First-principles data

[DFT-HSE06] Ca₅Co₂N₆ (C2/c, #15): calculated E_gap = 1.66 eV
[DFT-HSE06] TlScSnCl6 (P312): calculated E_gap = 4.00 eV
[DFT-HSE06] BaH₂At (Fmmm, #69): calculated E_gap = 3.69 eV
[DFT-HSE06] SrCo2F6 (P-31m): calculated E_gap = 5.08 eV